r2SCAN run on SrMgAl in C2/m finished: spectral width of the indefinite-permittivity range = 0.00 eV, ⟨ε2^inter⟩ (800–2500 nm) = 30
r2SCAN run on Au₂ZnGa in C2/c finished: spectral width of the indefinite-permittivity range = 0.00 eV, ⟨ε2^inter⟩ (800–2500 nm) = 61
r2SCAN run on La₄YMg in P4/mmm finished: spectral width of the indefinite-permittivity range = 0.00 eV, ⟨ε2^inter⟩ (800–2500 nm) = 45
r2SCAN+rVV10 run on AuSb5 in C2/m finished: spectral width of the indefinite-permittivity range = 0.00 eV, ⟨ε2^inter⟩ (800–2500 nm) = 89
r2SCAN run on Ba₂Au₃Ga₄Sb in P4̄m2 finished: spectral width of the indefinite-permittivity range = 0.00 eV, ⟨ε2^inter⟩ (800–2500 nm) = 45
r2SCAN run on Y₂Rh₂Al in C2/c finished: spectral width of the indefinite-permittivity range = 0.00 eV, ⟨ε2^inter⟩ (800–2500 nm) = 40
r2SCAN run on ZrNbB₄ in Immm finished: spectral width of the indefinite-permittivity range = 0.00 eV, ⟨ε2^inter⟩ (800–2500 nm) = 30
r2SCAN run on CaPd₃Al in Cm finished: spectral width of the indefinite-permittivity range = 0.00 eV, ⟨ε2^inter⟩ (800–2500 nm) = 34
r2SCAN run on CaPd₃Ga₅ in Cmcm finished: spectral width of the indefinite-permittivity range = 0.00 eV, ⟨ε2^inter⟩ (800–2500 nm) = 47
r2SCAN run on Ag₆Ga₃Al₂ in R3̄m finished: spectral width of the indefinite-permittivity range = 0.00 eV, ⟨ε2^inter⟩ (800–2500 nm) = 38
r2SCAN run on Cu₁₂Zn₃Ge in P4/mmm finished: spectral width of the indefinite-permittivity range = 0.00 eV, ⟨ε2^inter⟩ (800–2500 nm) = 25
r2SCAN run on YScRh2Ga4 in Amm2 finished: spectral width of the indefinite-permittivity range = 0.00 eV, ⟨ε2^inter⟩ (800–2500 nm) = 28
r2SCAN run on Sc₂Hf₆Zr in C2/m finished: spectral width of the indefinite-permittivity range = 0.00 eV, ⟨ε2^inter⟩ (800–2500 nm) = 41
r2SCAN run on Nb10Ge6S in P-31m finished: spectral width of the indefinite-permittivity range = 0.00 eV, ⟨ε2^inter⟩ (800–2500 nm) = 54
r2SCAN run on La₂Pt₃Au₄ in Fmmm finished: spectral width of the indefinite-permittivity range = 0.00 eV, ⟨ε2^inter⟩ (800–2500 nm) = 38
r2SCAN run on Sr2Pt3AuSn4 in P-4m2 finished: spectral width of the indefinite-permittivity range = 0.00 eV, ⟨ε2^inter⟩ (800–2500 nm) = 34
r2SCAN run on NbPtGa in P6₃/mmc finished: spectral width of the indefinite-permittivity range = 0.00 eV, ⟨ε2^inter⟩ (800–2500 nm) = 34
r2SCAN run on Sr₂Pd₃AgSb₄ in P4̄m2 finished: spectral width of the indefinite-permittivity range = 0.00 eV, ⟨ε2^inter⟩ (800–2500 nm) = 33
r2SCAN run on Y₂Au₂In₃ in C2/m finished: spectral width of the indefinite-permittivity range = 0.00 eV, ⟨ε2^inter⟩ (800–2500 nm) = 45
r2SCAN run on Y6Mg5Ge in Cmmm finished: spectral width of the indefinite-permittivity range = 0.00 eV, ⟨ε2^inter⟩ (800–2500 nm) = 26
r2SCAN run on Sc₅Rh₄Au in P4/mmm finished: spectral width of the indefinite-permittivity range = 0.00 eV, ⟨ε2^inter⟩ (800–2500 nm) = 39
r2SCAN run on CaAg₂Zn in Pnma finished: spectral width of the indefinite-permittivity range = 0.00 eV, ⟨ε2^inter⟩ (800–2500 nm) = 37
r2SCAN run on La₄Rh₃Ga₁₆ in P4/mmm finished: spectral width of the indefinite-permittivity range = 0.00 eV, ⟨ε2^inter⟩ (800–2500 nm) = 36
r2SCAN run on CrFeRh6 in P4/mmm finished: spectral width of the indefinite-permittivity range = 0.00 eV, ⟨ε2^inter⟩ (800–2500 nm) = 81